{"compound": "hexagonal Hf4C2SbAs", "space_group": "#187", "system": "Ti_{Hf} (site 1 of 2), 1 of 16 replaced", "method": "PBEsol", "mean density of states in a window of roughly ±0.4 eV centred on EF [states/eV per atom]": 0.417}
{"compound": "hexagonal SrCuGe", "space_group": "#187", "system": "Li_{Cu}, 1 of 8 replaced", "method": "HSE06", "mean density of states in a window of roughly ±0.4 eV centred on EF [states/eV per atom]": 0.461}
{"compound": "Ti2Ni-type Hf2Rh", "system": "Nb_{Hf} (6-fold site), 1 of 16 replaced", "method": "HSE06", "mean density of states in a window of roughly ±0.4 eV centred on EF [states/eV per atom]": 0.642}
{"compound": "triclinic TiMoSeTe3", "space_group": "#2", "system": "Cu_{i} (q = 0), 24-atom supercell", "method": "r²SCAN+rVV10", "remark": "doubtful: the average over energy may be far from the value at the Fermi level itself, and can even change the other way", "mean density of states in a window of roughly ±0.4 eV centred on EF [states/eV per atom]": 0.480}
{"compound": "orthorhombic Sr2MgIr3Sb4", "space_group": "#21", "method": "mBEEF", "mean density of states in a window of roughly ±0.4 eV centred on EF [states/eV per atom]": 0.503}
{"compound": "Ru2NiAgAl6", "space_group": "C2", "method": "vdW-DF", "mean density of states in a window of roughly ±0.4 eV centred on EF [states/eV per atom]": 0.220}
{"compound": "NbPd5", "space_group": "C2/m", "system": "Pt substituting for Pd (site 2 of 3), 5% Pt", "method": "HSE06", "mean density of states in a window of roughly ±0.4 eV centred on EF [states/eV per atom]": 0.567}
{"compound": "monoclinic La5Ir2O12", "space_group": "#12", "system": "V_{La} (q = 0) (site 3 of 3), 38-atom supercell", "method": "HSE12", "mean density of states in a window of roughly ±0.4 eV centred on EF [states/eV per atom]": 0.132}
{"compound": "HfCu8In3", "space_group": "P1", "method": "r2SCAN", "mean density of states in a window of roughly ±0.4 eV centred on EF [states/eV per atom]": 0.260}
{"compound": "trigonal Hf2Se3", "space_group": "#163", "system": "Hf_{i} (q = 0), 40-atom supercell", "method": "r2SCAN", "mean density of states in a window of roughly ±0.4 eV centred on EF [states/eV per atom]": 0.483}
{"compound": "cubic V3Si", "system": "Ru_{V}, 1 of 24 replaced", "method": "HSE06", "mean density of states in a window of roughly ±0.4 eV centred on EF [states/eV per atom]": 0.810}
{"compound": "triclinic MoW8Ir3Pt3Al9", "space_group": "#1", "method": "PBEsol", "mean density of states in a window of roughly ±0.4 eV centred on EF [states/eV per atom]": 0.723, "excess enthalpy over a mechanical mixture of P3 Mo3IrPtAl3 and P3 W3IrPtAl3 [meV/atom]": 0.430}
{"compound": "hexagonal La5Pb3Se", "space_group": "#193", "system": "Se_{i} (q = 0), 36-atom supercell", "method": "PBEsol", "mean density of states in a window of roughly ±0.4 eV centred on EF [states/eV per atom]": 0.721}
{"compound": "cubic Ti6PdSb", "space_group": "#200", "system": "Mg_{Ti}, Mg doping level: 16.7%", "method": "LDA", "mean density of states in a window of roughly ±0.4 eV centred on EF [states/eV per atom]": 1.097}
{"compound": "monoclinic Hf2ZrNi4Si4", "space_group": "#12", "method": "HSE12s", "mean density of states in a window of roughly ±0.4 eV centred on EF [states/eV per atom]": 0.257}
{"compound": "cubic RhCo2", "space_group": "#227", "method": "PBEsol", "mean density of states in a window of roughly ±0.4 eV centred on EF [states/eV per atom]": 1.186, "spin polarisation near the Fermi level [%]": -66.33, "maximum site-projected spin moment [Bohr magnetons]": 1.904}
{"compound": "rhombohedral SrCa3Rh", "space_group": "#166", "method": "PBEsol", "mean density of states in a window of roughly ±0.4 eV centred on EF [states/eV per atom]": 0.753}
{"compound": "tetragonal CrNiN2", "space_group": "#122", "system": "V_{Cr} (q = 0), 32-atom supercell", "method": "AM05", "mean density of states in a window of roughly ±0.4 eV centred on EF [states/eV per atom]": 0.625, "total spin magnetic moment of the cell [Bohr magnetons]": 0.001, "maximum site-projected spin moment [Bohr magnetons]": 0.003}
{"compound": "AuSn3Te4", "space_group": "R3m", "method": "HSE06", "mean density of states in a window of roughly ±0.4 eV centred on EF [states/eV per atom]": 0.332}
{"compound": "body-centered cubic Ta", "system": "Y_{Ta}, 1 of 32 replaced", "method": "AM05", "mean density of states in a window of roughly ±0.4 eV centred on EF [states/eV per atom]": 1.324}
{"compound": "tetragonal Y2Pd4Ga3Ge", "space_group": "#115", "system": "V_{Pd} (q = 0) (site 2 of 3), 30-atom supercell", "method": "r2SCAN", "mean density of states in a window of roughly ±0.4 eV centred on EF [states/eV per atom]": 0.469}
{"compound": "triclinic In4Ga2P3Sb3", "space_group": "#1", "method": "SOGGA", "mean density of states in a window of roughly ±0.4 eV centred on EF [states/eV per atom]": 0.074}
{"compound": "orthorhombic Ir2Ni5Ga", "space_group": "#69", "method": "optB88-vdW", "mean density of states in a window of roughly ±0.4 eV centred on EF [states/eV per atom]": 1.326}
{"compound": "TaNi", "space_group": "P4/mmm", "method": "HSE06", "mean density of states in a window of roughly ±0.4 eV centred on EF [states/eV per atom]": 0.728}